Calculated properties

We ran rev-vdW-DF2 on triclinic PtNb₂S₆ in P1̄, no. 2 (ordered variant in P1̄) and found that its mean density of states in a window of roughly ±0.4 eV centred on E_F is 0.398 states/eV per atom. When Cu3Ag2Zn in Cmmm is calculated with PBEsol, the mean density of states in a window of roughly ±0.4 eV centred on E_F is 0.288 states/eV per atom. We ran HSE12+SOC on La12Sn3Al in P4/mmm and found that its mean density of states in a window of roughly ±0.4 eV centred on E_F is 0.945 states/eV per atom. We ran rev-vdW-DF2 on SnNbMo2S8 in P-6m2 and found that its mean density of states in a window of roughly ±0.4 eV centred on E_F is 0.259 states/eV per atom.